Within PBEsol, Ag2AuTeSe3Br (space group Cm) (remark: doubtful: the gap is so narrow that the bands may be inverted) is found to have a mean electron effective mass of 0.11 electron masses. Cs2HgGeSe4 (space group I-4) was studied in PBEsol (remark: doubtful), where its mean electronic relative permittivity equals 6.505 and its long-wavelength refractive index (mean over directions) equals 2.551.